Computed values

We ran r²SCAN+rVV10 on the reaction [C4H7O]* + MoO2Cl2 → Cl* + [C4H7O]MoO2Cl* at a full inhibitor layer of butanal (bound by butanal → C4H7O* + ½ H2; 4.0 per nm²) on bare W(110) slab (slab cell with a surface area of 1.48 nm²) and found that its Bader atomic charge of the W atom taking part in the reaction, at the transition state is 0.38 e, its Bader atomic charge of the O atom taking part in the reaction, at the transition state is -1.21 e, its Bader atomic charge of the Mo atom taking part in the reaction, at the transition state is 2.28 e and its Bader atomic charge of the Cl atom taking part in the reaction, at the transition state is -0.63 e.